Crystal  Symmetry  Case  Theory  Remark  Result
sodium vanadium chloride (Na3VCl6)  C2, #5  -  r²SCAN+U+rVV10  -  EFG tensor eigenvalue V_zz for V 7.50 ×10²¹ V/m²; (V_xx − V_yy)/V_zz at the V site 0.19; magnitude of the V quadrupole coupling constant 9.44 MHz; frequency of the uppermost V NQR line 2.01 MHz
rubidium yttrium gold telluride (RbYAuTe3)  Cmcm, #63  -  r²SCAN+rVV10  -  interband imaginary permittivity ε″ at 0.5 eV 15; interband imaginary permittivity ε″ at 0.75 eV 12; interband imaginary permittivity ε″ at 1 eV 4.9; interband imaginary permittivity ε″ at 1.25 eV 4.1; interband imaginary permittivity ε″ at 1.5 eV 1.8; interband imaginary permittivity ε″ at 2 eV 1.5
Ni-Zn-Ga compound Ni5ZnGa2  Cmmm, #65  -  r2SCAN meta-GGA  -  Ga 4p orbital occupancy per atom 2.6; mean energy of the filled gallium 4p states measured from the Fermi level -4.36 eV
mercury gold indium sulfide (Hg2AuInS4)  I-42m, #121  -  r²SCAN+rVV10  -  EFG tensor eigenvalue V_zz for In -0.17 ×10²¹ V/m²; (V_xx − V_yy)/V_zz at the In site 0.00; magnitude of the In quadrupole coupling constant 3.23 MHz; frequency of the uppermost In NQR line 0.538 MHz; EFG tensor eigenvalue V_zz for S 2.58 ×10²¹ V/m²; (V_xx − V_yy)/V_zz at the S site 0.84
BaAsSe3  Pna21, #33  -  r²SCAN+rVV10  -  Ba 5p orbital occupancy per atom 6.0; mean energy of the filled barium 5p states measured from the Fermi level -12.42 eV; As 4s orbital occupancy per atom 1.7; mean energy of the filled arsenic 4s states measured from the Fermi level -11.40 eV; As 4p orbital occupancy per atom 2.9; Se 4p orbital occupancy per atom 4.7
Ba-Mg-Pt-Al compound BaMg2PtAl  P4/mmm, #123  -  r2SCAN meta-GGA  -  reflectance at 450 nm 49 %; reflectance at 550 nm 49 %; reflectance at 633 nm 47 %; reflectance at 650 nm 47 %
rubidium neptunium plutonium telluride (Rb4NpPu3Te8)  R-3m, #166  -  r²SCAN+rVV10  -  in-plane electron effective mass m*_ab 13 m_0; electron m* (∥ c) 39 m_0
ZrPdPtIn  F-43m  -  r2SCAN meta-GGA  -  interband imaginary permittivity ε″ at 3 eV 10; interband imaginary permittivity ε″ at 5 eV 12
Pa-Ru-Ga compound PaRu3Ga2  P-3m1, #164  -  r2SCAN meta-GGA  -  Pa 6d orbital occupancy per atom 3.2; mean energy of the filled protactinium 6d states measured from the Fermi level -3.71 eV; Pa 5f orbital occupancy per atom 1.7; mean energy of the filled protactinium 5f states measured from the Fermi level -2.14 eV; Ru 4d orbital occupancy per atom 7.3; mean energy of the filled ruthenium 4d states measured from the Fermi level -2.49 eV
Ba12Ga6Al  C2/m  -  r2SCAN meta-GGA  -  nearest-neighbour Ga–Ga distance 2.45 Å; first-neighbor distance r(Ba–Ga) 3.37 Å; first-neighbor distance r(Ba–Al) 4.06 Å
half-Heusler GdNiSb  -  155Gd Mössbauer resonance  r2SCAN meta-GGA  -  gadolinium isomer shift δ_IS (rel. to source in SmPd3 matrix) 0.42 mm/s; e²qQ for Gd -0.01 mm/s; EFG tensor eigenvalue V_zz for Gd -0.021 ×10²¹ V/m²; (V_xx − V_yy)/V_zz at the Gd site 0.00
cesium rubidium thallium chloride (Cs2Rb3TlCl6)  C2/m, #12  -  r²SCAN+rVV10  -  hole eff. mass (b direction) 6.2 m_0; effective hole mass along a direction tilted 13° from the c axis 6.9 m_0; m* of holes at 13° from the normal to (100) 15 m_0
potassium silver lead chloride (K3Ag2PbCl9)  P-3m1, #164  -  r²SCAN+rVV10  -  Ag 4d projected DOS at the Fermi level (states/eV per Ag atom) 0.86; Pb 6s projected DOS at the Fermi level (states/eV per Pb atom) 0.19; Pb 6p projected DOS at the Fermi level (states/eV per Pb atom) 0.075; Cl 3p projected DOS at the Fermi level (states/eV per Cl atom) 0.32
lithium calcium nickel hydride (Li2CaNiH8)  P-3m1, #164  -  r2SCAN meta-GGA  -  electron band mass 0.47 m_0
Sc4PtGe3  Pmm2  -  r2SCAN meta-GGA  -  bandwidth of hyperbolic dispersion 0.00 eV; average interband dielectric loss factor ε″ over the 800–2500 nm band 33
calcium zinc fluoride (CaZnF4)  Cmc21, #36  -  r2SCAN meta-GGA  -  mean atoms-in-molecules (AIM) charge on Ca 1.72 e; mean atoms-in-molecules (AIM) charge on Zn 1.51 e; mean atoms-in-molecules (AIM) charge on F -0.81 e
Cr-Rh-Pt compound CrRh9Pt2  P4/mmm, #123  -  r2SCAN meta-GGA  -  μ_0M 0.045 T; spin polarisation at the Fermi level 5 %
C12H12Br2N2Zn  P-1  -  r²SCAN+rVV10  -  mean atoms-in-molecules (AIM) charge on N -1.37 e; mean atoms-in-molecules (AIM) charge on H 0.07 e; mean atoms-in-molecules (AIM) charge on Zn 1.12 e; mean atoms-in-molecules (AIM) charge on C 0.17 e; mean atoms-in-molecules (AIM) charge on Br -0.64 e
potassium lead iridium oxide (KPb2IrO6)  Pnnm, #58  -  r2SCAN meta-GGA  -  volume 15.0 Å³ per atom
rubidium magnesium palladium oxide (Rb2MgPd2O6)  C2/m, #12  -  r2SCAN meta-GGA  -  ΔH_f -1.35 eV/atom
rubidium magnesium bismuth antimonide (RbMg4BiSb2)  P4/mmm, #123  -  r²SCAN+rVV10  -  mean atoms-in-molecules (AIM) charge on Rb 0.80 e; mean atoms-in-molecules (AIM) charge on Mg 1.53 e; mean atoms-in-molecules (AIM) charge on Bi -2.47 e; mean atoms-in-molecules (AIM) charge on Sb -2.23 e
SmHS  P-6m2, #187  -  HSE06 hybrid DFT  4f levels left out  computed bandgap energy 2.48 eV
V-Fe-Zn compound VFe2Zn  Fm-3m, #225  -  r2SCAN meta-GGA  -  site-projected magnetic moment of V -1.50 μ_B; site-projected magnetic moment of Fe 2.74 μ_B
Sc-Pt-Zn compound Sc2Pt2Zn15  R-3m, #166  -  r2SCAN meta-GGA  -  nearest-neighbour Zn–Zn distance 2.50 Å; first-neighbor distance r(Pt–Zn) 2.62 Å; first-neighbor distance r(Sc–Pt) 2.80 Å